Simulation summary

DFT-r2SCAN run on Ti₂Si in I4/mcm finished: elastic tensor component C11 = 258 GPa, elastic tensor component C12 = 104 GPa, elastic tensor component C13 = 76.2 GPa, elastic tensor component C33 = 314 GPa, elastic tensor component C44 = 131 GPa, elastic tensor component C66 = 101 GPa
DFT-r2SCAN run on calcium nitride fluoride in R3m finished: bandgap (r2SCAN, SOC not included) = 2.24 eV
DFT-r2SCAN run on ZrTi₂Cu in P4/mmm finished: modulus of rigidity = 48.5 GPa, Young's modulus (Y) = 128 GPa, Poisson's ratio (μ) = 0.32, ρ = 6.05 g cm⁻³, inverse volume compressibility = 116 GPa, universal anisotropy factor A_U = 1.1
r²SCAN+rVV10 run on Rb₄Zn₇As₇ in Cmcm finished: ε″ (interband, 0.5 eV) = 4.0, ε″ (interband, 0.75 eV) = 1.3, ε″ (interband, 1 eV) = 0.96, ε″ (interband, 1.25 eV) = 0.72, ε″ (interband, 1.5 eV) = 0.81, ε″ (interband, 2 eV) = 3.4
r²SCAN+rVV10 run on Cs2CeAg2Se4 in C2/m finished: electron DOS effective mass = 26 mₑ, N_c at 300 K = 3.3e+21 per cm³, energy separation to the next conduction band = 0.01 eV, m_h* = 1.4 mₑ, valence band DOS mass = 3.9 mₑ, effective density of states in the valence band at 300 K = 1.9e+20 per cm³
DFT-r2SCAN run on Mg₆AuGa in I4/mmm (remark: metallic, and in good metals electrons carry most of the heat) finished: bulk-to-shear modulus ratio = 2.90, longitudinal sound velocity v_L = 4.15 km s⁻¹, transverse acoustic velocity = 2.02 km s⁻¹, average acoustic velocity = 2.27 km s⁻¹, T_Debye = 249 K, minimum lattice contribution to the thermal conductivity = 0.62 W/(m·K)
r²SCAN+rVV10 run on Ag₂InSe₃ in Cc finished: B_0 = 56 GPa
r²SCAN + SOC run on C₄H₈ClN₃O in P2₁/c finished: valence-band spin splitting = 0.00 meV, linear-in-k valence-band spin-splitting parameter = 0.00 eV Å, magnitude of the conduction-band spin splitting = 0.00 meV, SOC-induced spin-splitting parameter α (conduction band) = 0.00 eV Å
DFT-r2SCAN run on Ta₂NbRh₃ in Pmma finished: lightness (L*) = 81, a* (CIELAB colour) = 1, yellowness (b*) = 1, CIE 1976 a,b chroma = 2
r²SCAN+U run on FeAs₃O₉ in Cc finished: V_zz at the Fe nucleus = 1.14 ×10²¹ V/m², asymmetry parameter of the electric field gradient at Fe = 0.54
DFT-r2SCAN run on ScNiRuGa in F4̄3m finished: unscreened Drude plasma frequency ħω_p = 2.86 eV, lowest plasmon energy ħω_pl = 15.38 eV, solar-weighted absorptance of an optically thick sample = 45 %, visible light transmission (VLT) through a 10 nm film = 31 %, average interband dielectric loss factor ε″ over the 800–2500 nm band = 46
r²SCAN+rVV10 run on BaSr₂GeI₈ in P2/m finished: modulus of the strontium nuclear quadrupole coupling e²Qq/h = 6.62 MHz, maximum strontium nuclear quadrupole resonance (NQR) frequency = 1.05 MHz, V_zz at the Ge nucleus = 2.06 ×10²¹ V/m², asymmetry parameter of the electric field gradient at Ge = 0.20, modulus of the germanium nuclear quadrupole coupling e²Qq/h = 9.77 MHz, maximum germanium nuclear quadrupole resonance (NQR) frequency = 1.62 MHz
DFT-r2SCAN run on Pt₃Zn₂Al in Cmmm finished: elastic tensor component C11 = 292 GPa, elastic tensor component C12 = 165 GPa, elastic tensor component C13 = 156 GPa, elastic tensor component C22 = 291 GPa, elastic tensor component C23 = 154 GPa, elastic tensor component C33 = 264 GPa
DFT-r2SCAN run on RuZn₃ in I4/mmm finished: density of states at the Fermi level = 0.39 per eV per atom
DFT-r2SCAN run on Sr3Al8 in Immm finished: ε″ (interband, 0.5 eV) = 32, ε″ (interband, 0.75 eV) = 24, ε″ (interband, 1 eV) = 20, ε″ (interband, 1.25 eV) = 17, ε″ (interband, 1.5 eV) = 22, ε″ (interband, 2 eV) = 22
DFT-r2SCAN run on LaAgAu in Pmma finished: real permittivity ε′ at 633 nm = -7.4, imaginary part of the relative permittivity at 633 nm = 8.2
r²SCAN+rVV10 run on RbAmS4 in P4/nbm finished: Rb 4p orbital occupancy per atom = 6.0, occupied Rb 4p band center relative to the Fermi level = -11.04 eV, Am 6d orbital occupancy per atom = 2.0, Am 5f orbital occupancy per atom = 6.4, occupied Am 5f band center relative to the Fermi level = -0.69 eV, S 3p orbital occupancy per atom = 4.4
r²SCAN+rVV10 run on BiPaS₄ in P2/m finished: Bi 6s orbital occupancy per atom = 2.0, centroid of the occupied Bi 6s PDOS (E_VBM = 0) = -9.33 eV, Bi 6p orbital occupancy per atom = 2.1, Pa 6d orbital occupancy per atom = 2.7, Pa 5f orbital occupancy per atom = 1.7, centroid of the occupied Pa 5f PDOS (E_VBM = 0) = -1.09 eV
r²SCAN shifted to the HSE06 gap run on Cd₂P₃I in C2/c finished: long-wavelength limit of the optical refractive index n_∞ = 2.96, electronic dielectric constant = 8.77, index of refraction at 589 nm = 3.40, optical birefringence (λ → ∞) = 0.049, birefringence (λ = 589 nm) = 0.091, direct optical absorption onset E_onset at 1 μm⁻¹ = 2.35 eV
DFT-r2SCAN run on ordered MgIn₀.₈Al₀.₂ in P4/mmm finished: ρ = 4.58 g cm⁻³
r²SCAN+U run on Na₃Mg₂NpO₆ in C2/m finished: saturation magnetisation μ_0M_s = 0.16 T
r²SCAN+rVV10 run on Zn2InGaCl6 in C2/c finished: average Bader volume of Zn = 12.0 Å³, average Bader volume of In = 29.6 Å³, average Bader volume of Ga = 25.0 Å³, average Bader volume of Cl = 28.2 Å³
DFT-r2SCAN run on SnGeSiO₆ in P312 finished: bulk-to-shear modulus ratio = 1.72, longitudinal sound velocity v_L = 8.52 km s⁻¹, transverse acoustic velocity = 4.88 km s⁻¹, average acoustic velocity = 5.42 km s⁻¹, T_Debye = 759 K, minimum lattice contribution to the thermal conductivity = 2.3 W/(m·K)
DFT-r2SCAN run on Mg2Pd4InSn in R-3m finished: average net Bader charge per Mg atom = 1.61 e, average net Bader charge per Pd atom = -1.00 e, average net Bader charge per In atom = 0.42 e, average net Bader charge per Sn atom = 0.34 e